Calculated properties

crystal  case  method  remark  a-axis Born effective charge averaged over the Zr atoms [e]  mean zirconium dynamical effective charge along the b axis [e]  site-averaged BEC of Zr along c [e]  a-axis Born effective charge averaged over the O atoms [e]  mean oxygen dynamical effective charge along the b axis [e]  site-averaged BEC of O along c [e]
rock-salt MgO:Zr,Li with 1 Zr_Mg and 2 Li_Mg in 16 formula units  most stable configuration found, fully relaxed, monoclinic Cm, pseudocubic a ≤ b ≤ c  PBEsol on r2SCAN+rVV10 geometries  not checked against measurements  4.71  4.65  4.69  -2.04  -2.04  -2.04